[r²SCAN] ordered AlAs0.125P0.125Sb0.75 (Amm2) (remark: doubtful): hole mass (harmonic mean over directions) = 0.338 m_e
[GGA-PBE] cubic BaF2, (111) surface, 10.8 Å film: ionization energy = 7.2 eV
[GGA-PBE] AuAsO3 (C2/c) (remark: doubtful): energy of formation = -0.7 eV/atom
[GGA-PBEsol] TcO2 (P2_1/c), (010) surface, 9.5 Å film: density of states within about 0.2 eV of the Fermi level = 0.537 states/eV per atom
[optB88-vdW] ordered Sn0.5Ge0.5SeS (P2/m): calculated band gap = 0.2 eV
[GGA-PBE] TiTa3C4 (Pmmm), Hf substituting for Ta (site 2 of 2), 1 in 12: density of states within about 0.4 eV of the Fermi level = 0.301 states/eV per atom
[PBE+D3(BJ)] P-AuBr, selenium at the bromine position (SeBr), under +1.2% of biaxial strain in the (001) plane, 1 in 16 (remark: doubtful: the moment doesn't fit the electron count, so bands are partly filled on this k-mesh): net spin moment of the cell = 0.778 μB, largest spin moment on one atom = 0.280 μB
[PBE+D3(BJ)] ZrSeTe (P3m1), nanosheet, 3 layers: cleavage energy = 0.5 J/m2
[GGA-PBEsol] CoCu3Al2 (R-3m), (11-20) surface, 3.9 Å film: net moment = 0.2 μB/atom
[PET-OMat-S (machine-learned potential)] rock-salt ScSe (Fm-3m), (001) surface, 8.1 Å film: surface energy = 0.3 J/m2
[revPBE] TaN (P-62m), (10-10) surface, 7.5 Å film (remark: doubtful: it includes the strain energy of another functional's geometry): surface energy = 2.5 J/m2
[GGA-PBE] monoclinic ZrO2 (P21/c), (010) surface, 10.5 Å film: ionization energy = 3.6 eV